Calculated properties

| compound | system | functional | remark | result |
|---|---|---|---|---|
| gaseous ReO3(OMe) | name: methoxotrioxorhenium | G0W0@ωB97X-D3(BJ)//ωB97X-D3(BJ) | not checked against measurements | EB of occupied level 1 (numbered from the HOMO, degenerate levels grouped) 11.9 eV; EB of occupied level 2 (numbered from the HOMO, degenerate levels grouped) 12.2 eV; EB of occupied level 3 (numbered from the HOMO, degenerate levels grouped) 12.5 eV; EB of occupied level 4 (numbered from the HOMO, degenerate levels grouped) 13.2 eV; EB of occupied level 5 (numbered from the HOMO, degenerate levels grouped) 14.5 eV; EB of occupied level 6 (numbered from the HOMO, degenerate levels grouped) 15.1 eV |
| gaseous CH2FCl | name: chlorofluoromethane | G0W0@ωB97X-D3(BJ)//ωB97X-D3(BJ) | - | EB of occupied level 1 (numbered from the HOMO, degenerate levels grouped) 11.9 eV; EB of occupied level 2 (numbered from the HOMO, degenerate levels grouped) 12.3 eV; EB of occupied level 3 (numbered from the HOMO, degenerate levels grouped) 14.0 eV; EB of occupied level 4 (numbered from the HOMO, degenerate levels grouped) 14.5 eV; EB of occupied level 5 (numbered from the HOMO, degenerate levels grouped) 17.2 eV; EB of occupied level 6 (numbered from the HOMO, degenerate levels grouped) 18.3 eV |
| gaseous PdCpF | name: (cyclopentadienyl)fluoropalladium | G0W0@ωB97X-D3(BJ)//ωB97X-D3(BJ) | not checked against measurements; a ground state's spin is unsure | EB of occupied level 1 (numbered from the HOMO, degenerate levels grouped) 8.3 eV; EB of occupied level 2 (numbered from the HOMO, degenerate levels grouped) 9.6 eV; EB of occupied level 3 (numbered from the HOMO, degenerate levels grouped) 10.0 eV; EB of occupied level 4 (numbered from the HOMO, degenerate levels grouped) 10.2 eV; EB of occupied level 5 (numbered from the HOMO, degenerate levels grouped) 10.2 eV; EB of occupied level 6 (numbered from the HOMO, degenerate levels grouped) 10.5 eV |
| gaseous TaF4(NHMe) | name: tetrafluoro(methylamido)tantalum | G0W0@ωB97X-D3(BJ)//ωB97X-D3(BJ) | not checked against measurements | EB of occupied level 1 (numbered from the HOMO, degenerate levels grouped) 10.7 eV; EB of occupied level 2 (numbered from the HOMO, degenerate levels grouped) 13.6 eV; EB of occupied level 3 (numbered from the HOMO, degenerate levels grouped) 14.6 eV; EB of occupied level 4 (numbered from the HOMO, degenerate levels grouped) 14.7 eV; EB of occupied level 5 (numbered from the HOMO, degenerate levels grouped) 15.0 eV; EB of occupied level 6 (numbered from the HOMO, degenerate levels grouped) 15.4 eV |
| gaseous CF2ClI | name: chlorodifluoroiodomethane | G0W0@ωB97X-D3(BJ)//ωB97X-D3(BJ) | - | EB of occupied level 1 (numbered from the HOMO, degenerate levels grouped) 10.5 eV; EB of occupied level 2 (numbered from the HOMO, degenerate levels grouped) 12.3 eV; EB of occupied level 3 (numbered from the HOMO, degenerate levels grouped) 12.8 eV; EB of occupied level 4 (numbered from the HOMO, degenerate levels grouped) 13.4 eV; EB of occupied level 5 (numbered from the HOMO, degenerate levels grouped) 15.8 eV; EB of occupied level 6 (numbered from the HOMO, degenerate levels grouped) 16.0 eV |
| gaseous MoO2Cl(NEt2) | name: chloro(diethylamido)dioxomolybdenum | G0W0@ωB97X-D3(BJ)//ωB97X-D3(BJ) | not checked against measurements | EB of occupied level 1 (numbered from the HOMO, degenerate levels grouped) 9.7 eV; EB of occupied level 2 (numbered from the HOMO, degenerate levels grouped) 11.2 eV; EB of occupied level 3 (numbered from the HOMO, degenerate levels grouped) 11.5 eV; EB of occupied level 4 (numbered from the HOMO, degenerate levels grouped) 11.8 eV; EB of occupied level 5 (numbered from the HOMO, degenerate levels grouped) 12.6 eV; EB of occupied level 6 (numbered from the HOMO, degenerate levels grouped) 13.1 eV |
| gaseous Si(NMe2)4 | name: tetrakis(dimethylamino)silane | G0W0@ωB97X-D3(BJ)//ωB97X-D3(BJ) | - | EB of occupied level 1 (numbered from the HOMO, degenerate levels grouped) 8.0 eV; EB of occupied level 2 (numbered from the HOMO, degenerate levels grouped) 8.4 eV; EB of occupied level 3 (numbered from the HOMO, degenerate levels grouped) 8.7 eV; EB of occupied level 4 (numbered from the HOMO, degenerate levels grouped) 12.1 eV; EB of occupied level 5 (numbered from the HOMO, degenerate levels grouped) 12.8 eV; EB of occupied level 6 (numbered from the HOMO, degenerate levels grouped) 13.6 eV |
| gaseous Mo(O)Et | name: ethyloxomolybdenum | G0W0@ωB97X-D3(BJ)//ωB97X-D3(BJ) | not checked against measurements | EB of occupied level 1 (numbered from the HOMO, degenerate levels grouped) 7.4 eV; EB of occupied level 2 (numbered from the HOMO, degenerate levels grouped) 8.2 eV; EB of occupied level 3 (numbered from the HOMO, degenerate levels grouped) 8.9 eV; EB of occupied level 4 (numbered from the HOMO, degenerate levels grouped) 9.5 eV; EB of occupied level 5 (numbered from the HOMO, degenerate levels grouped) 10.1 eV; EB of occupied level 6 (numbered from the HOMO, degenerate levels grouped) 11.8 eV |
| gaseous Ge(OH)(dmap) | name: (1-dimethylamino-2-propoxo)(hydroxo)germanium | G0W0@ωB97X-D3(BJ)//ωB97X-D3(BJ) | - | EB of occupied level 1 (numbered from the HOMO, degenerate levels grouped) 8.4 eV; EB of occupied level 2 (numbered from the HOMO, degenerate levels grouped) 9.6 eV; EB of occupied level 3 (numbered from the HOMO, degenerate levels grouped) 10.1 eV; EB of occupied level 4 (numbered from the HOMO, degenerate levels grouped) 10.7 eV; EB of occupied level 5 (numbered from the HOMO, degenerate levels grouped) 11.3 eV; EB of occupied level 6 (numbered from the HOMO, degenerate levels grouped) 12.7 eV |
| gaseous RhCp(CO)(SMe2) | name: carbonyl(cyclopentadienyl)(dimethyl sulfide)rhodium | G0W0@ωB97X-D3(BJ)//ωB97X-D3(BJ) | not checked against measurements | EB of occupied level 1 (numbered from the HOMO, degenerate levels grouped) 6.6 eV; EB of occupied level 2 (numbered from the HOMO, degenerate levels grouped) 7.4 eV; EB of occupied level 3 (numbered from the HOMO, degenerate levels grouped) 8.2 eV; EB of occupied level 4 (numbered from the HOMO, degenerate levels grouped) 8.7 eV; EB of occupied level 5 (numbered from the HOMO, degenerate levels grouped) 8.9 eV; EB of occupied level 6 (numbered from the HOMO, degenerate levels grouped) 9.8 eV |
| gaseous Ni(OH)(Me-amd) | name: (N,N'-dimethylacetamidinato)(hydroxo)nickel | G0W0@ωB97X-D3(BJ)//ωB97X-D3(BJ) | not checked against measurements | EB of occupied level 1 (numbered from the HOMO, degenerate levels grouped) 8.0 eV; EB of occupied level 2 (numbered from the HOMO, degenerate levels grouped) 9.1 eV; EB of occupied level 3 (numbered from the HOMO, degenerate levels grouped) 10.0 eV; EB of occupied level 4 (numbered from the HOMO, degenerate levels grouped) 10.1 eV; EB of occupied level 5 (numbered from the HOMO, degenerate levels grouped) 10.2 eV; EB of occupied level 6 (numbered from the HOMO, degenerate levels grouped) 10.3 eV |
| gaseous Sn(acac) | name: (acetylacetonato)tin | G0W0@ωB97X-D3(BJ)//ωB97X-D3(BJ) | not checked against measurements | EB of occupied level 1 (numbered from the HOMO, degenerate levels grouped) 5.9 eV; EB of occupied level 2 (numbered from the HOMO, degenerate levels grouped) 9.2 eV; EB of occupied level 3 (numbered from the HOMO, degenerate levels grouped) 9.8 eV; EB of occupied level 4 (numbered from the HOMO, degenerate levels grouped) 10.3 eV; EB of occupied level 5 (numbered from the HOMO, degenerate levels grouped) 10.4 eV; EB of occupied level 6 (numbered from the HOMO, degenerate levels grouped) 12.2 eV |
| gaseous Mo(allyl) | name: (allyl)molybdenum | G0W0@ωB97X-D3(BJ)//ωB97X-D3(BJ) | not checked against measurements | EB of occupied level 1 (numbered from the HOMO, degenerate levels grouped) 6.3 eV; EB of occupied level 2 (numbered from the HOMO, degenerate levels grouped) 7.0 eV; EB of occupied level 3 (numbered from the HOMO, degenerate levels grouped) 7.1 eV; EB of occupied level 4 (numbered from the HOMO, degenerate levels grouped) 7.3 eV; EB of occupied level 5 (numbered from the HOMO, degenerate levels grouped) 7.5 eV; EB of occupied level 6 (numbered from the HOMO, degenerate levels grouped) 8.5 eV |
| gaseous ZnMe(iPr) | name: isopropyl(methyl)zinc | G0W0@ωB97X-D3(BJ)//ωB97X-D3(BJ) | - | EB of occupied level 1 (numbered from the HOMO, degenerate levels grouped) 8.8 eV |
| gaseous SnH3(hmds) | name: (bis(trimethylsilyl)amido)trihydridotin | G0W0@ωB97X-D3(BJ)//ωB97X-D3(BJ) | - | EB of occupied level 1 (numbered from the HOMO, degenerate levels grouped) 8.9 eV |
| gaseous Ru(allyl)Br | name: (allyl)bromoruthenium | G0W0@ωB97X-D3(BJ)//ωB97X-D3(BJ) | not checked against measurements | EB of occupied level 1 (numbered from the HOMO, degenerate levels grouped) 8.3 eV; EB of occupied level 2 (numbered from the HOMO, degenerate levels grouped) 8.8 eV; EB of occupied level 3 (numbered from the HOMO, degenerate levels grouped) 8.8 eV; EB of occupied level 4 (numbered from the HOMO, degenerate levels grouped) 8.9 eV; EB of occupied level 5 (numbered from the HOMO, degenerate levels grouped) 9.5 eV; EB of occupied level 6 (numbered from the HOMO, degenerate levels grouped) 9.7 eV |
| gaseous BBr3(PMe3) | name: tribromo(trimethylphosphine)boron | G0W0@ωB97X-D3(BJ)//ωB97X-D3(BJ) | - | EB of occupied level 1 (numbered from the HOMO, degenerate levels grouped) 9.4 eV; EB of occupied level 2 (numbered from the HOMO, degenerate levels grouped) 9.8 eV; EB of occupied level 3 (numbered from the HOMO, degenerate levels grouped) 10.4 eV; EB of occupied level 4 (numbered from the HOMO, degenerate levels grouped) 12.5 eV; EB of occupied level 5 (numbered from the HOMO, degenerate levels grouped) 13.4 eV; EB of occupied level 6 (numbered from the HOMO, degenerate levels grouped) 14.8 eV |
| gaseous TaCl5(thf) | name: pentachloro(tetrahydrofuran)tantalum | G0W0@ωB97X-D3(BJ)//ωB97X-D3(BJ) | not checked against measurements | EB of occupied level 1 (numbered from the HOMO, degenerate levels grouped) 10.5 eV; EB of occupied level 2 (numbered from the HOMO, degenerate levels grouped) 11.1 eV; EB of occupied level 3 (numbered from the HOMO, degenerate levels grouped) 11.5 eV; EB of occupied level 4 (numbered from the HOMO, degenerate levels grouped) 11.6 eV; EB of occupied level 5 (numbered from the HOMO, degenerate levels grouped) 12.5 eV; EB of occupied level 6 (numbered from the HOMO, degenerate levels grouped) 13.0 eV |
| gaseous SeS | name: selenium monosulfide | G0W0@ωB97X-D3(BJ)//ωB97X-D3(BJ) | not checked against measurements | EB of occupied level 1 (numbered from the HOMO, degenerate levels grouped) 9.3 eV; EB of occupied level 2 (numbered from the HOMO, degenerate levels grouped) 11.0 eV; EB of occupied level 3 (numbered from the HOMO, degenerate levels grouped) 12.5 eV; EB of occupied level 4 (numbered from the HOMO, degenerate levels grouped) 12.6 eV; EB of occupied level 5 (numbered from the HOMO, degenerate levels grouped) 13.3 eV; EB of occupied level 6 (numbered from the HOMO, degenerate levels grouped) 18.4 eV |
| gaseous AlMe2(NSi2H6) | name: (disilylamido)dimethylaluminium | G0W0@ωB97X-D3(BJ)//ωB97X-D3(BJ) | - | EB of occupied level 1 (numbered from the HOMO, degenerate levels grouped) 10.0 eV |
| gaseous PCl2(SMe) | name: dichloro(methanethiolato)phosphine | G0W0@ωB97X-D3(BJ)//ωB97X-D3(BJ) | - | EB of occupied level 1 (numbered from the HOMO, degenerate levels grouped) 9.9 eV; EB of occupied level 2 (numbered from the HOMO, degenerate levels grouped) 10.0 eV; EB of occupied level 3 (numbered from the HOMO, degenerate levels grouped) 11.6 eV; EB of occupied level 4 (numbered from the HOMO, degenerate levels grouped) 12.2 eV; EB of occupied level 5 (numbered from the HOMO, degenerate levels grouped) 13.0 eV; EB of occupied level 6 (numbered from the HOMO, degenerate levels grouped) 13.3 eV |
| gaseous GeMe2 | name: dimethylgermanium | G0W0@ωB97X-D3(BJ)//ωB97X-D3(BJ) | a structure keeps a stray imaginary mode | EB of occupied level 1 (numbered from the HOMO, degenerate levels grouped) 8.4 eV; EB of occupied level 2 (numbered from the HOMO, degenerate levels grouped) 10.4 eV; EB of occupied level 3 (numbered from the HOMO, degenerate levels grouped) 13.8 eV; EB of occupied level 4 (numbered from the HOMO, degenerate levels grouped) 14.4 eV; EB of occupied level 5 (numbered from the HOMO, degenerate levels grouped) 15.7 eV |
| gaseous SeH(OiPr) | name: hydrido(isopropoxo)selenium | G0W0@ωB97X-D3(BJ)//ωB97X-D3(BJ) | - | EB of occupied level 1 (numbered from the HOMO, degenerate levels grouped) 9.1 eV; EB of occupied level 2 (numbered from the HOMO, degenerate levels grouped) 10.5 eV; EB of occupied level 3 (numbered from the HOMO, degenerate levels grouped) 11.7 eV; EB of occupied level 4 (numbered from the HOMO, degenerate levels grouped) 12.7 eV; EB of occupied level 5 (numbered from the HOMO, degenerate levels grouped) 13.1 eV; EB of occupied level 6 (numbered from the HOMO, degenerate levels grouped) 13.6 eV |
| gaseous Si(NHtBu)2 | name: bis(tert-butylamido)silicon | G0W0@ωB97X-D3(BJ)//ωB97X-D3(BJ) | - | EB of occupied level 1 (numbered from the HOMO, degenerate levels grouped) 8.2 eV; EB of occupied level 2 (numbered from the HOMO, degenerate levels grouped) 8.5 eV; EB of occupied level 3 (numbered from the HOMO, degenerate levels grouped) 10.0 eV; EB of occupied level 4 (numbered from the HOMO, degenerate levels grouped) 11.6 eV; EB of occupied level 5 (numbered from the HOMO, degenerate levels grouped) 12.0 eV; EB of occupied level 6 (numbered from the HOMO, degenerate levels grouped) 12.2 eV |
| gaseous Ti(OMe)4(OMe2) | name: (dimethyl ether)tetramethoxotitanium | G0W0@ωB97X-D3(BJ)//ωB97X-D3(BJ) | not checked against measurements | EB of occupied level 1 (numbered from the HOMO, degenerate levels grouped) 9.6 eV; EB of occupied level 2 (numbered from the HOMO, degenerate levels grouped) 10.1 eV; EB of occupied level 3 (numbered from the HOMO, degenerate levels grouped) 10.5 eV; EB of occupied level 4 (numbered from the HOMO, degenerate levels grouped) 10.8 eV; EB of occupied level 5 (numbered from the HOMO, degenerate levels grouped) 12.7 eV; EB of occupied level 6 (numbered from the HOMO, degenerate levels grouped) 13.6 eV |
| gaseous IrOBr | name: bromooxoiridium | G0W0@ωB97X-D3(BJ)//ωB97X-D3(BJ) | not checked against measurements | EB of occupied level 1 (numbered from the HOMO, degenerate levels grouped) 9.7 eV; EB of occupied level 2 (numbered from the HOMO, degenerate levels grouped) 10.4 eV; EB of occupied level 3 (numbered from the HOMO, degenerate levels grouped) 12.1 eV; EB of occupied level 4 (numbered from the HOMO, degenerate levels grouped) 12.9 eV; EB of occupied level 5 (numbered from the HOMO, degenerate levels grouped) 14.9 eV; EB of occupied level 6 (numbered from the HOMO, degenerate levels grouped) 16.2 eV |
| gaseous TiCl3(OSiH3) | name: trichloro(siloxo)titanium | G0W0@ωB97X-D3(BJ)//ωB97X-D3(BJ) | not checked against measurements | EB of occupied level 1 (numbered from the HOMO, degenerate levels grouped) 11.6 eV; EB of occupied level 2 (numbered from the HOMO, degenerate levels grouped) 11.8 eV; EB of occupied level 3 (numbered from the HOMO, degenerate levels grouped) 12.6 eV; EB of occupied level 4 (numbered from the HOMO, degenerate levels grouped) 12.9 eV; EB of occupied level 5 (numbered from the HOMO, degenerate levels grouped) 13.2 eV; EB of occupied level 6 (numbered from the HOMO, degenerate levels grouped) 13.6 eV |